{"formula": "orthorhombic PrTeI", "sg": "Pmmn", "case": "aluminum interstitial (Alᵢ)", "xc": "the study of a defect (r²SCAN+rVV10, against HSE06's band edges)", "E_form (mid-gap Fermi level, growth conditions favoring the defect) [eV]": 1.11, "energy to form the interstitial from its elemental reservoir at a mid-gap Fermi level [eV]": 1.11}
{"formula": "monoclinic CuHf₄Si₄", "sg": "C2/m", "case": "(001) facet", "xc": "RPA, on RPBE's structures", "CO adsorption energy (RPA) [eV]": -1.23}
{"formula": "monoclinic Cd₂HgO₃", "sg": "C2/m", "xc": "DFT (r2SCAN)", "average volume per atom [Å^3/atom]": 14.7}
{"formula": "Ru2O5", "sg": "C2/c", "case": "(11-1) surface", "xc": "DFT (r2SCAN)", "workfunction [eV]": 6.64}
{"formula": "tetragonal FeTa₄Ge", "sg": "P4/mcc", "case": "(110) facet, slab: large", "xc": "DFT (r2SCAN)", "oxygen adsorption energy calculated with the r²SCAN functional [eV]": -2.69}
{"formula": "AlV4Te8", "sg": "F-43m", "xc": "r²SCAN+rVV10", "remark": "without spin-orbit coupling", "calculated E_gap [eV]": 0.14}
{"formula": "rhombohedral Ga₂Zn₃Se₆", "sg": "R3", "xc": "hybrid DFT (HSE06)", "calculated smallest valence-to-conduction band separation at the same k-point [eV]": 2.23, "calculated band gap with SOC [eV]": 2.13}
{"formula": "tetragonal IrNb₅Ta₂", "sg": "I4/mmm", "xc": "DFT (r2SCAN)", "E_f [eV/atom]": -0.24}
{"formula": "monoclinic LaAs₂P₃", "sg": "P2₁/m", "xc": "hybrid DFT (HSE06)", "average volume per atom [Å^3/atom]": 22.7}
{"formula": "hexagonal ScAuO₂", "sg": "P6₃/mmc", "xc": "r²SCAN+U+rVV10", "calculated E_gap [eV]": 2.21}
{"formula": "D03-ordered CoFe₃", "case": "sulfur interstitial (Sᵢ)", "xc": "DFT (r2SCAN)", "remark": "sensitive to the k-mesh", "interstitial sulfur binding energy [eV]": -2.82}
{"formula": "LiSi3P3", "sg": "Pmc21", "xc": "DFT (r2SCAN)", "modulus of rigidity [GPa]": 22, "elastic modulus [GPa]": 54}
{"formula": "orthorhombic RbGe₃As₃", "sg": "Pnma", "xc": "r²SCAN+rVV10", "magnetic moment [μ_B/atom]": 0.00}
{"formula": "cubic MnAcO₃", "sg": "Pm3̄m", "xc": "DFT (r2SCAN)", "E_f [eV/atom]": -3.02}
{"formula": "Lu2Mo3O12", "sg": "Pbcn", "case": "interstitial O", "xc": "DFT (r2SCAN)", "interstitial oxygen binding energy [eV]": -1.14, "relaxation volume Ω_rel of an interstitial oxygen atom [Å³]": 2.2, "difference in total cell magnetic moment (with minus without one interstitial O atom) [μ_B]": 0.00}
{"formula": "Ge", "case": "palladium on a lattice site (Pd_Ge)", "xc": "the study of a defect (r²SCAN, against HSE06's band edges)", "E_form (mid-gap Fermi level, growth conditions favoring the defect) [eV]": 1.54}
{"formula": "tetragonal CuYOSe", "sg": "P4/nmm", "xc": "hybrid DFT (HSE06)", "calculated smallest valence-to-conduction band separation at the same k-point [eV]": 2.43, "calculated band gap with SOC [eV]": 2.35, "experiment": "optical gap 2.58 eV (polycrystal, bulk), optical gap 2.58 eV (tetragonal, powder, direct, diffuse reflection)"}
{"formula": "cubic ordered Mg₀.₇₅Zn₀.₂₅Te", "sg": "P4̄3m", "case": "(100) facet", "xc": "the study of adsorption in HSE06 (starting from r²SCAN+rVV10's structures)", "adsorption energy E_ads of O at the HSE06 level [eV]": 0.90, "adsorption energy E_ads of S at the HSE06 level [eV]": 0.31, "ΔΔE_ads(O − S) from HSE06 hybrid DFT [eV]": 0.59}
{"formula": "triclinic Ba₈Sr₇RuO₃₂", "sg": "P1", "xc": "DFT (r2SCAN)", "remark": "the magnetic order is undecided", "maximum local magnetic moment [μ_B]": 0.89, "μ_0M_s [T]": 0.03, "lowest energy among non-FM spin configurations, referenced to FM [meV per magnetic atom]": 0.0}
{"formula": "tetragonal CuFe₄₇Ge₁₆", "sg": "I4/mmm", "xc": "DFT (r2SCAN)", "E_f [eV/atom]": -0.07}
{"formula": "cubic In₁₂AgCa₄", "sg": "Im3̄m", "xc": "DFT (r2SCAN)", "mean formation energy of a set of vacancies [eV]": 0.45}
{"formula": "cubic Ta₃Ba₄LiO₁₂", "sg": "Im3̄m", "xc": "DFT (r2SCAN)", "E_f [eV/atom]": -3.21}
{"formula": "hexagonal AlNbSc₂B₈", "sg": "P6/mmm", "xc": "DFT (r2SCAN)", "average volume per atom [Å^3/atom]": 9.3}
{"formula": "tetragonal La₂O₂Te", "sg": "I4/mmm", "xc": "DFT (r2SCAN)", "E_f [eV/atom]": -3.31}
{"formula": "LuAl7C32N16H32Br24", "sg": "C2", "xc": "r²SCAN+D4", "crystal density [g/cm3]": 2.76, "formation energy ΔEcp relative to the most competing phases [meV per atom]": 208}
{"formula": "eulytine (Bi₄Si₃O₁₂)", "xc": "the study of doping limits (r²SCAN, against HSE06's band edges)", "n-type doping limit below the CBM [eV]": 1.47, "E_pin(p-type) − E_VBM [eV]": 0.85}
{"formula": "B2 MgY", "case": "(100) facet", "xc": "RPBE", "RPBE ΔE_ads(*H) [eV]": -0.647, "ΔE_ads(CO) at the RPBE level [eV]": -3.14, "energy of adsorption of H minus that of CO using the Hammer–Hansen–Nørskov revised PBE (RPBE) functional [eV]": 2.49}
{"formula": "β-Ga₂O₃", "sg": "C2/m", "case": "neutral oxygen-site vacancy (V_O)", "xc": "r²SCAN with the RPA's correction", "RPA-corrected E_f(V_O) [eV]": 4.47}
{"formula": "Cr8Mo7SbF48", "sg": "R-3", "xc": "r²SCAN+U", "crystal density [g/cm3]": 4.22, "formation energy ΔEcp relative to the most competing phases [meV per atom]": 13}
{"formula": "orthorhombic GaPdSc", "sg": "Pnma", "xc": "DFT-PBEsol", "E_f [eV/atom]": -0.89}
{"formula": "dolomite-type SrSnB₂O₆", "xc": "r²SCAN+rVV10", "crystal density [g/cm3]": 4.56, "formation energy ΔEcp relative to the most competing phases [meV per atom]": -5, "E_coh per atom [eV/atom]": 6.19}
{"formula": "rhombohedral CuGeAsS", "sg": "R3m", "case": "(112̄0) facet", "xc": "DFT (r2SCAN)", "Ead (intact H₂O, r2SCAN) [eV]": -0.71}